Y3C in #71, (010)-oriented surface, 7.4 Å slab by GGA-PBEsol -> calculated energy gap 0.00 eV
Sr2Ca in #139, (110)-oriented surface, 14.5 Å slab by AM05 -> calculated energy gap 0.00 eV